Crystal & Case & Functional & Remark & Result \\
\hline
(101)-oriented α-cristobalite SiO$_2$ with surface Si–H species at an areal density of 4.9 nm⁻² & reaction MoOCl4 → MoOCl4* (with its Mo=O added across a bond of the surface's Si, which opens), 1.63 nm² supercell, gas pressure 10 Pa & transition-state theory on rev-vdW-DF2//r²SCAN+rVV10 & this method missed its lab check on sticking probabilities; the product can fall back, so it assumes a further step that takes 1 s; with estimated vibrations & log10 of the net turnover frequency in s⁻¹ at 150 °C, neglecting competing reactions -21.6; log10 of the net turnover frequency in s⁻¹ at 250 °C, neglecting competing reactions -20.1; log10 of the net turnover frequency in s⁻¹ at 350 °C, neglecting competing reactions -19.1; log10 of the net turnover frequency in s⁻¹ at 450 °C, neglecting competing reactions -18.3 \\
a-Si$_3$N$_4$ with an areal density of 4.3 per nm² for NH$_2$ and 4.3 per nm² for NH & reaction N-H* + Mo(MeCp)(CO)2(NO) → N-Mo(CO)2(NO)* + MeCpH (Mo(MeCp)(CO)2(NO) = dicarbonyl(methylcyclopentadienyl)(nitrosyl)molybdenum) at a full inhibitor layer of acetylacetone (enol) (bound by Hacac + NH2* → C5H7O2* + NH3; 3.4 per nm²), less one molecule per cell,, 1.16 nm² supercell, gas pressure 10 Pa & transition-state theory on HSE06-D3(BJ)//r²SCAN+rVV10 & not checked against measurements; an unconfirmed saddle; its edge-sharing tetrahedra may be unusually reactive; one patch of a glass that a learned potential made; the separated products may be too high; the slab has a lower form; with estimated vibrations & log10 of the net turnover frequency in s⁻¹ at 150 °C, neglecting competing reactions -24.1; log10 of the net turnover frequency in s⁻¹ at 250 °C, neglecting competing reactions -19.9; log10 of the net turnover frequency in s⁻¹ at 350 °C, neglecting competing reactions -17.1 \\